According to PBE, ordered Ba$_{0.5}$Sr$_{0.5}$TiO$_3$ in I4mm (remark: doubtful: the cell and its end members may not have kept one structure) has an energy of mixing ΔE$_{mix}$ (reference states: BaTiO$_3$ and SrTiO$_3$, both in space group P4mm) of 8.982 meV per atom.